PdPtTe₁₀ in P-1, no. 2 by BEEF-vdW => volume 30.5 Å³ per atom
Ba₃In₂Zn in P4/mmm, no. 123 by HSE06 hybrid DFT => volume 37.9 Å³ per atom
SrSnZnSb2 in Cmc21 by HSE03 => volume 29.8 Å³ per atom
CdI2-type hafnium disulfide by HSE06+D3 => volume 22.7 Å³ per atom